DFT results

Calculations on the In₃As₂Sb(112̄0) surface (space group P3m1) (6.6 Å thick film) with PBEsol yield an electron affinity of 4.53 eV.
With HSE06@PBE, we obtain for the GaAl₂PAs₂(112̄0) surface (space group P3m1) (4.0 Å thick film) an electron affinity of 3.42 eV.